HSE06 gives EuNiGa6 in P4/mmm a Debye temperature derived from elastic moduli of 300.2 K. HSE06 gives KMg4PAs2 in P4/mmm (at 1 GPa) a relative volume change of -3.293 %.